Calculated properties

According to r²SCAN, Al4Ca (I4/mmm, No. 139) has a ρλ figure of merit for c-axis transport of 37.64 10⁻¹⁶ Ω m².

According to r²SCAN, LaAgCuZn3 (P-6m2) has a ρλ figure of merit for c-axis transport of 11.96 10⁻¹⁶ Ω m².

According to r²SCAN, GaCuSr (P4/nmm, No. 129) has a ρλ figure of merit for c-axis transport of 44.76 10⁻¹⁶ Ω m².

At the PBEsol level, AgNi4Zr (F-43m, No. 216) (ε_biax = +2.4% in the (001) plane, all other strains zero) shows a ρλ figure of merit for c-axis transport of 12.44 10⁻¹⁶ Ω m², an elastic strain energy of 19.11 meV/atom and a mean in-plane normal stress in the tension-positive convention of 9.341 GPa.

At the r²SCAN level, Ti2Se (P4/nmm, No. 129) (same cell size and shape as Zr2Se) shows a ρλ figure of merit for c-axis transport of 1084 10⁻¹⁶ Ω m².

At the PBEsol level, Ta2CoAl3 (R-3m) (at 10 GPa) shows a ρλ figure of merit for c-axis transport of 10.93 10⁻¹⁶ Ω m².

At the r²SCAN level, CaPd2PSi (I4mm) shows a ρλ figure of merit for c-axis transport of 11.54 10⁻¹⁶ Ω m².

According to r²SCAN, TaGe2 (I4/mcm, No. 140) has a ρλ figure of merit for c-axis transport of 9.682 10⁻¹⁶ Ω m².